Calculations on GeW2S6 [P-1] with r2SCAN+rVV10 yield a net magnetization of 0.00 μB per atom.
With DFT-r2SCAN, we obtain for Nd2PdPb [Pnma] (remark: 4f moments left out; the magnetic order is undecided) a net magnetization of 0.00 μB per atom.
Calculations on WMn3Al4Si4 [C2/m] with DFT-r2SCAN (remark: the magnetic order is undecided) yield a net magnetization of 0.00 μB per atom.
With DFT-r2SCAN, we obtain for Cr4InGaC2 [P-6m2] a net magnetization of 0.05 μB per atom.